MgCo6Ge3Si3 (P-6m2), at a pressure of 3 GPa by RPBE → mean density of states in a window of roughly ±0.4 eV centred on EF 0.520 states/eV per atom